Task: estimate the RPBE on r2SCAN geometries result for vacancy-assisted Mn migration in RuTi (space group Pm-3m) (substituting for Ru, as a complex with a vacant Ru site) (remark: not checked against measurements).
Answer: vacancy–solute binding energy, positive for attraction -0.04 eV

Q: What does PBEsol on r2SCAN geometries give for vacancy-assisted Mg migration in NbSi2 (space group P6222) (substituting for Si, as a complex with a vacant Si site) (remark: not checked against measurements)?
A: The vacancy–solute binding energy, positive for attraction is 0.16 eV.

Q: What does RPBE on r2SCAN geometries give for vacancy-assisted Si migration in Al2Au (space group Fm-3m) (substituting for Al, as a complex with a vacant Al site) (remark: not checked against measurements)?
A: The vacancy–solute binding energy, positive for attraction is 0.23 eV.

Task: estimate the r²SCAN result for vacancy-assisted Ca migration in B2Zr (space group P6/mmm) (substituting for Zr, as a complex with a vacant Zr site) (remark: not checked against measurements; may not be converged with the cell's size).
Answer: vacancy–solute binding energy, positive for attraction -0.36 eV

Task: estimate the RPBE on r2SCAN geometries result for vacancy-assisted Sb migration in AlSc (space group Pm-3m) (substituting for Al, as a complex with a vacant Al site) (remark: not checked against measurements).
Answer: vacancy–solute binding energy, positive for attraction 0.34 eV

Q: What does r²SCAN give for vacancy-assisted Rh migration in MoSi2 (space group I4/mmm) (starting from Rh_Si + V_Si, lowest-energy pair with Rh moved to the Mo site) (remark: not checked against measurements; may not be converged with the cell's size; the host rearranges differently round the pair and the lone vacancy)?
A: The vacancy–solute binding energy, positive for attraction is 1.08 eV.

Q: What does RPBE on r2SCAN geometries give for vacancy-assisted Ga migration in CNb (space group Fm-3m) (substituting for C, as a complex with a vacant C site) (remark: not checked against measurements; the ideal crystal is unstable in this method)?
A: The vacancy–solute binding energy, positive for attraction is -0.02 eV.

Task: estimate the RPBE on r2SCAN geometries result for vacancy-assisted Cr migration in CMo2 (space group Pbcn) (on the Mo site, paired with a V_Mo, axes a < c < b) (remark: not checked against measurements).
Answer: vacancy–solute binding energy, positive for attraction 0.14 eV

Q: What does PBEsol on r2SCAN geometries give for vacancy-assisted Nb migration in CW2 (space group P-31m) (substituting for W, as a complex with a vacant W site) (remark: not checked against measurements)?
A: The vacancy–solute binding energy, positive for attraction is 0.03 eV.

Task: estimate the r²SCAN result for vacancy-assisted In migration in AlOs (space group Pm-3m) (substituting for Os, as a complex with a vacant Os site) (remark: not checked against measurements).
Answer: vacancy–solute binding energy, positive for attraction 0.27 eV

Task: estimate the optB86b-vdW on r2SCAN geometries result for vacancy-assisted Re migration in AlCV2 (space group P63/mmc) (substituting for Al, as a complex with a vacant Al site) (remark: not checked against measurements).
Answer: vacancy–solute binding energy, positive for attraction -0.04 eV

Q: What does optB86b-vdW on r2SCAN geometries give for Fe migration by the vacancy mechanism in TaN (space group P-6m2) (on N's site, paired with a vacancy of N) (remark: not checked against measurements; may not be converged with the cell's size)?
A: The vacancy–solute binding energy, positive for attraction is 2.45 eV.

Task: estimate the r²SCAN result for Cd migration by the vacancy mechanism in NbN (space group P-6m2) (on Nb's site, paired with a vacancy of Nb) (remark: not checked against measurements).
Answer: vacancy–solute binding energy, positive for attraction 0.69 eV

Task: estimate the r²SCAN result for vacancy-assisted Nb migration in CHf (space group Fm-3m) (substituting for Hf, as a complex with a vacant Hf site) (remark: not checked against measurements).
Answer: vacancy–solute binding energy, positive for attraction 0.27 eV

Task: estimate the RPBE on r2SCAN geometries result for vacancy-assisted Ga migration in NTa2 (space group P-31m) (substituting for Ta, as a complex with a vacant Ta site) (remark: not checked against measurements).
Answer: vacancy–solute binding energy, positive for attraction 0.63 eV

Q: What does PBEsol on r2SCAN geometries give for vacancy-assisted Sn migration in AlNTi2 (space group P63/mmc) (substituting for Al, as a complex with a vacant Al site) (remark: not checked against measurements)?
A: The vacancy–solute binding energy, positive for attraction is 0.25 eV.

Q: What does optB86b-vdW on r2SCAN geometries give for vacancy-assisted Cd migration in Al2Cu (space group I4/mcm) (substituting for Al, as a complex with a vacant Al site) (remark: not checked against measurements)?
A: The vacancy–solute binding energy, positive for attraction is 0.44 eV.

Task: estimate the optB86b-vdW on r2SCAN geometries result for Ca migration by the vacancy mechanism in Al3Sc (space group Pm-3m) (on Al's site, paired with a vacancy of Al) (remark: not checked against measurements).
Answer: vacancy–solute binding energy, positive for attraction 0.45 eV

Task: estimate the PBEsol on r2SCAN geometries result for Zn migration by the vacancy mechanism in RhAl (space group Pm-3m) (on Rh's site, paired with a vacancy of Rh) (remark: not checked against measurements).
Answer: vacancy–solute binding energy, positive for attraction 0.14 eV

Task: estimate the r²SCAN result for vacancy-assisted Fe migration in Al2Pt (space group Fm-3m) (substituting for Al, as a complex with a vacant Al site) (remark: not checked against measurements).
Answer: vacancy–solute binding energy, positive for attraction -0.01 eV

Task: estimate the optB86b-vdW on r2SCAN geometries result for vacancy-assisted Mg migration in SiTi (space group Pnma) (on the Si site, paired with a V_Si, axes b < c < a) (remark: not checked against measurements).
Answer: vacancy–solute binding energy, positive for attraction 0.06 eV

Q: What does r²SCAN give for vacancy-assisted Zr migration in Al3Ni2 (space group P-3m1) (substituting for Ni, as a complex with a vacant Ni site) (remark: not checked against measurements; the host rearranges differently round the pair and the lone vacancy; in the lowest pair an atom of Al has filled the Ni vacancy and left its own site empty)?
A: The vacancy–solute binding energy, positive for attraction is 0.51 eV.

Task: estimate the PBEsol on r2SCAN geometries result for vacancy-assisted Sc migration in Si2Ta (space group P6222) (substituting for Ta, as a complex with a vacant Ta site) (remark: not checked against measurements).
Answer: vacancy–solute binding energy, positive for attraction 0.12 eV

Q: What does optB86b-vdW on r2SCAN geometries give for vacancy-assisted Si migration in B2Nb (space group P6/mmm) (substituting for Nb, as a complex with a vacant Nb site) (remark: not checked against measurements; a structure wasn't relaxed in its final electronic state)?
A: The vacancy–solute binding energy, positive for attraction is 0.40 eV.